First-principles data

Q: What does DFT-PBE give for NbTi₂ZrN₄ [R3m, rhombohedral]?
A: The density of states within about 0.2 eV of the Fermi level is 0.394 states/eV per atom.